Simulation summary

CaO4Sn3, two-dimensional (2D) nanosheet, biaxial strain ε∥ = +3% by PBEsol+D3(BJ) (remark: doubtful) -> EA 2.48 eV
SeSn, two-dimensional (2D) nanosheet by PBE -> EA 3.42 eV
SSn, two-dimensional (2D) nanosheet by r²SCAN -> EA 2.95 eV
GeS2Se2Sn, two-dimensional (2D) nanosheet, uniaxial strain εxx = +2.4%, x ∥ shortest lattice vector by HSEsol -> EA 5.58 eV
Cl6CrV, two-dimensional (2D) nanosheet, uniaxial ΔL/L0 = -0.5% along the in-plane direction orthogonal to a shortest lattice vector by PBE -> EA 5.89 eV
Ge2SSe, two-dimensional (2D) nanosheet by rev-vdW-DF2 -> EA 3.49 eV
GeI6Zn, two-dimensional (2D) nanosheet by LDA -> EA 5.81 eV
Mo3SSe5, two-dimensional (2D) nanosheet, biaxial strain ε∥ = +0.75% by r2SCAN+rVV10 (remark: doubtful) -> EA 4.28 eV